Calculated properties

solid Hf(C7H15N2O)4 (C7H15N2O has SMILES CCN(C)C([O-])=NC(C)C), molecular solid, P21/c, 4 f.u. per primitive cell
functional: r²SCAN+rVV10//rev-vdW-DF2
remark: the same calculation in rev-vdW-DF2 missed its lab check on differences between like compounds
electronic sublimation energy (no vibrational corrections): 194.4 kJ mol⁻¹
molar enthalpy of sublimation at T = 298 K, taken as the electronic sublimation energy minus 2RT: 189.5 kJ mol⁻¹